First-principles data

Calculations on C at the Σ11 symmetric tilt grain boundary of bcc Mo with boundary plane (113) and tilt axis [1-10] (area per solute atom of 0.99 nm²) with RPBE (remark: the same calculation in r2SCAN missed its lab check) yield a min E_seg vs. interstitial solute in bulk Mo (E_seg < 0: segregation favored) of -2.78 eV.